Computed values

Calculations on the reaction SiHCl3(g) + H* → SiHCl2* + HCl(g) (exchange with a surface group; the two bonds swap partners) at a surface Si atom on H-passivated Si(111) (in-plane supercell area of 1.15 nm²) with RPBE//r²SCAN+rVV10 (remark: not checked against measurements) yield an E_ads before reaction (negative = bound) of 0.15 eV, a reaction energy from separated reactants to separated products of 0.97 eV, an energy of reaction with all products still adsorbed, relative to the isolated reactants of 1.01 eV and a desorption energy of the gas-phase product of -0.04 eV.